Computed values

DFT (r2SCAN) predicts that monoclinic Er$_{2}$Na$_{2}$B$_{2}$TeO$_{10}$ (space group P2$_{1}$/c) has a ⟨V$_{Bader}$⟩(Na) of 8.7 Å³, a ⟨V$_{Bader}$⟩(Er) of 12.5 Å³, a ⟨V$_{Bader}$⟩(B) of 1.5 Å³, a ⟨V$_{Bader}$⟩(Te) of 8.4 Å³ and a ⟨V$_{Bader}$⟩(O) of 14.7 Å³.
DFT (r2SCAN) gives hexagonal Zn$_{10}$Au$_{3}$Ag$_{3}$ (space group P$\bar{6}$2m) a ⟨V$_{Bader}$⟩(Ag) of 18.2 Å³, a ⟨V$_{Bader}$⟩(Au) of 21.8 Å³ and a ⟨V$_{Bader}$⟩(Zn) of 13.6 Å³.
r2SCAN+U predicts that orthorhombic VErO$_{3}$ has a ⟨V$_{Bader}$⟩(Er) of 12.2 Å³, a ⟨V$_{Bader}$⟩(V) of 7.6 Å³ and a ⟨V$_{Bader}$⟩(O) of 11.7 Å³.
r2SCAN+U gives triclinic Ti$_{9}$Mg$_{3}$O$_{20}$ (space group P1) a ⟨V$_{Bader}$⟩(Mg) of 4.7 Å³, a ⟨V$_{Bader}$⟩(Ti) of 7.3 Å³ and a ⟨V$_{Bader}$⟩(O) of 14.4 Å³.
DFT (r2SCAN) gives orthorhombic SnCu$_{2}$SeS$_{2}$ (space group Cmc2$_{1}$) a ⟨V$_{Bader}$⟩(Cu) of 14.3 Å³, a ⟨V$_{Bader}$⟩(Sn) of 20.1 Å³, a ⟨V$_{Bader}$⟩(Se) of 28.7 Å³ and a ⟨V$_{Bader}$⟩(S) of 24.4 Å³.
DFT (r2SCAN) gives cubic Er$_{2}$C$_{3}$O$_{9}$ (space group I2$_{1}$3) a ⟨V$_{Bader}$⟩(Er) of 12.7 Å³, a ⟨V$_{Bader}$⟩(C) of 3.2 Å³ and a ⟨V$_{Bader}$⟩(O) of 14.9 Å³.
DFT (r2SCAN) gives hexagonal Ni$_{6}$Ge$_{2}$B (space group P$\bar{6}$2m) a ⟨V$_{Bader}$⟩(Ni) of 10.5 Å³, a ⟨V$_{Bader}$⟩(Ge) of 12.7 Å³ and a ⟨V$_{Bader}$⟩(B) of 7.3 Å³.
DFT (r2SCAN) predicts that monoclinic VPd$_{2}$Se$_{4}$ (space group C2/m) has a ⟨V$_{Bader}$⟩(Pd) of 16.4 Å³, a ⟨V$_{Bader}$⟩(V) of 10.3 Å³ and a ⟨V$_{Bader}$⟩(Se) of 23.2 Å³.